First-principles data

According to LDA, AsRuSe(100) (P21) (11.2 Å film) has an electron affinity of 5.2 eV.

At the BEEF-vdW level, BrSbSr2(11-20) (R-3m) (11.9 Å film) shows an electron affinity of 3.3 eV.

According to HSE06, a free-standing 2D crystal of Br4InOTa (C2) (1 layer) has an electron affinity of 4.9 eV.

At the LDA level, a free-standing 2D crystal of Mo2Se3Te3W (remark: doubtful) shows an electron affinity of 3.8 eV.

According to r2SCAN, AsGa2In3Sb4(100) (Imm2) (8.9 Å film) has an electron affinity of 4.0 eV.

At the HSE06 level, the (010) surface of Mg2SiO4 (Fddd) (11.6 Å film) shows an electron affinity of 3.0 eV.

According to r2SCAN, BaBi2Li4(10-11) (R-3m) (12.4 Å film) has an electron affinity of 2.1 eV.

According to MGGAC, calcium tungsten oxide(010) (P2/c) (11.5 Å film) has an electron affinity of 3.3 eV.

At the HSE12s level, ordered Ba0.2Ca0.8Te(110) (C2/m) (8.6 Å film) shows an electron affinity of 2.8 eV.

At the TM level, Ag2Cr2S6Sb(010) (C2/m) (10.7 Å film) shows an electron affinity of 4.4 eV.

According to HISS+SOC, As2Sn2Sr(11-20) (R-3m) (6.3 Å film) has an electron affinity of 3.0 eV.

At the PBEsol level, Cl2SiSr3(010) (Immm) (13.2 Å film) shows an electron affinity of 1.6 eV.